thorium nitride fluoride (ThNF) (space group R-3m), temperature: 300
functional: DFT (PBEsol)
lattice thermal conductivity in its best direction at 300 K by the Boltzmann equation in PBEsol: 10.71 W/(m K)
lattice thermal conductivity in PBEsol at 300 K in the worst direction: 4.71 W/(m K)
ratio of the lattice thermal conductivity in PBEsol at 300 K in the best direction to that in the worst: 2.3
mean lattice thermal conductivity with one isotope of each element at 300 K by the Boltzmann equation in PBEsol: 8.71 W/(m K)
mean width of the phonons, as a share of their frequency, at 300 K by the Boltzmann equation in PBEsol: 1.6 %
free path beyond which half of the heat is carried at 300 K by the Boltzmann equation in PBEsol: 46.7 nm

SrTh<sub>2</sub>N<sub>2</sub>F<sub>4</sub> (space group I4/mmm), temperature: 300
functional: DFT (PBEsol)
lattice thermal conductivity in its best direction at 300 K by the Boltzmann equation in PBEsol: 7.91 W/(m K)
lattice thermal conductivity in PBEsol at 300 K in the worst direction: 2.39 W/(m K)
ratio of the lattice thermal conductivity in PBEsol at 300 K in the best direction to that in the worst: 3.3
mean lattice thermal conductivity with one isotope of each element at 300 K by the Boltzmann equation in PBEsol: 6.08 W/(m K)
mean width of the phonons, as a share of their frequency, at 300 K by the Boltzmann equation in PBEsol: 3.1 %
share of the lattice thermal conductivity that is tunnelling between modes at 300 K by the Boltzmann equation in PBEsol: 6 %

Ac<sub>2</sub>CoAlO<sub>6</sub> (space group Fm-3m), temperature: 300
functional: DFT (PBEsol)
lattice thermal conductivity in its best direction at 300 K by the Boltzmann equation in PBEsol: 7.87 W/(m K)
lattice thermal conductivity in its worst direction at 300 K by the Boltzmann equation in PBEsol: 7.87 W/(m K)
ratio of the best direction's lattice thermal conductivity to the worst's at 300 K by the Boltzmann equation in PBEsol: 1.00
mean lattice thermal conductivity with one isotope of each element at 300 K by the Boltzmann equation in PBEsol: 7.87 W/(m K)
mean width of the phonons, as a share of their frequency, in PBEsol at 300 K: 2.3 %
share of the lattice thermal conductivity that is tunnelling between modes at 300 K by the Boltzmann equation in PBEsol: 7 %

ScGeAsS2 (space group Pmn21), temperature: 300
functional: DFT (PBEsol)
lattice thermal conductivity in its best direction at 300 K by the Boltzmann equation in PBEsol: 9.71 W/(m K)
lattice thermal conductivity in PBEsol at 300 K in the worst direction: 2.23 W/(m K)
ratio of the lattice thermal conductivity in PBEsol at 300 K in the best direction to that in the worst: 4.4
mean lattice thermal conductivity with one isotope of each element at 300 K by the Boltzmann equation in PBEsol: 5.67 W/(m K)
mean width of the phonons, as a share of their frequency, at 300 K by the Boltzmann equation in PBEsol: 1.3 %
free path beyond which half of the heat is carried at 300 K by the Boltzmann equation in PBEsol: 35.5 nm

CuBS<sub>2</sub> (space group I-42d), temperature: 300
functional: DFT (PBEsol)
lattice thermal conductivity in its best direction at 300 K by the Boltzmann equation in PBEsol: 13.37 W/(m K)
lattice thermal conductivity in its worst direction at 300 K by the Boltzmann equation in PBEsol: 12.04 W/(m K)
ratio of the best direction's lattice thermal conductivity to the worst's at 300 K by the Boltzmann equation in PBEsol: 1.11
mean lattice thermal conductivity with one isotope of each element at 300 K by the Boltzmann equation in PBEsol: 12.67 W/(m K)
mean width of the phonons, as a share of their frequency, at 300 K by the Boltzmann equation in PBEsol: 1.4 %
free path beyond which half of the heat is carried at 300 K by the Boltzmann equation in PBEsol: 226.1 nm

Sm<sub>2</sub>O<sub>2</sub>Te (space group I4/mmm), temperature: 300
functional: DFT (PBEsol)
lattice thermal conductivity in its best direction at 300 K by the Boltzmann equation in PBEsol: 7.85 W/(m K)
mean lattice thermal conductivity with one isotope of each element at 300 K by the Boltzmann equation in PBEsol: 6.26 W/(m K)
share of the heat-carrying phonons' scattering that is by four-phonon collisions at 300 K by the Boltzmann equation in PBEsol: 14 %
free path beyond which half of the heat is carried at 300 K by the Boltzmann equation in PBEsol: 11.2 nm

delafossite copper(I) aluminate (space group R-3m), temperature: 300
functional: DFT (PBEsol)
lattice thermal conductivity in its best direction at 300 K by the Boltzmann equation in PBEsol: 67.76 W/(m K)
lattice thermal conductivity in its worst direction at 300 K by the Boltzmann equation in PBEsol: 53.70 W/(m K)
ratio of the best direction's lattice thermal conductivity to the worst's at 300 K by the Boltzmann equation in PBEsol: 1.26
mean lattice thermal conductivity with one isotope of each element at 300 K by the Boltzmann equation in PBEsol: 59.19 W/(m K)
mean width of the phonons, as a share of their frequency, at 300 K by the Boltzmann equation in PBEsol: 1.9 %
free path beyond which half of the heat is carried at 300 K by the Boltzmann equation in PBEsol: 70.2 nm

Cs<sub>2</sub>RbSbO<sub>3</sub> (space group P2<sub>1</sub>3), temperature: 300
functional: DFT (PBEsol)
lattice thermal conductivity in its best direction at 300 K by the Boltzmann equation in PBEsol: 0.50 W/(m K)
mean lattice thermal conductivity with one isotope of each element at 300 K by the Boltzmann equation in PBEsol: 0.50 W/(m K)
share of the heat-carrying phonons' scattering that is by four-phonon collisions at 300 K by the Boltzmann equation in PBEsol: 22 %
free path beyond which half of the heat is carried at 300 K by the Boltzmann equation in PBEsol: 12.2 nm